Computed values

zinc-blende BAs, Ta interstitial (Taᵢ), charge +1 by DFT (PBEsol) (remark: from a small supercell, whose images affect the defect strongly) -> interatomic distance r between Ta and its 4th–6th closest As atoms 2.63 Å, k_stretch(Ta–As) for the 4th–6th nearest As 8.1 eV/Å²